First-principles data

Calculations on a surface O atom (bonded to H and Si, and to Sn of the adsorbate; donating an H bond to O; level with the adsorbate-free surface's top heavy atom) beside intact adsorbed SnCl2 on (101) face of alpha-cristobalite SiO2 carrying 4.9 hydroxyls per square nanometre as single silanols (coverage 0.61 per nm²) with r²SCAN on r²SCAN+rVV10 geometries yield a Q_Bader of O (ground state) of -1.49 e and a QTAIM charge of O in the presence of the core hole, including the hole's charge of -0.92 e.
With r²SCAN on r²SCAN+rVV10 geometries, we obtain for a surface O atom (bonded to H and 2 Hf; 0.1 Å above the adsorbate-free surface's top heavy atom) beside reacted tBuOH (split into C4H9O (on Hf) and H (on O)) on HfO2(-111) (monoclinic, clean surface) (coverage 0.76 per nm²) (remark: other products may be lower) a Q_Bader of O (ground state) of -1.31 e and a QTAIM charge of O in the presence of the core hole, including the hole's charge of -0.81 e.